Calculated properties

Crystal & Symmetry & Theory & ⟨V_Bader⟩(Ag) [Å3] & ⟨V_Bader⟩(Ga) [Å3] \\
\hline
Ag2 Ga3 & C2/c & r2SCAN & 19.6 & 17.6 \\